Simulation summary

According to r2SCAN, an ordered substitutional alloy with Se occupying 1/16 of the Si sites in Si (space group Fd-3m) (R3m Si<sub>15</sub>Se cell, zero net charge, (111)[11-2] shear deformation with all other strains free to relax) (remark: the cell distorts with no load, and only one orientation of that was followed; a metastable form, as the cell has a lower one with no load) has a d(Si–Se) of the most stretched bond at shear strain γ = 11.4% of 2.413 Å and a d(Si–Se) of the most stretched bond at shear strain γ = 11.8% of 2.418 Å.